* CuAu-ordered GaSb0.5As0.5 [P-4m2, #115], +2.25% shear, axes [110] and [001]: LDA calculated band gap 0.0 eV; vs measured: unstrained GaSb0.5As0.5 (alloy, F-43m): band gap = 0.81 eV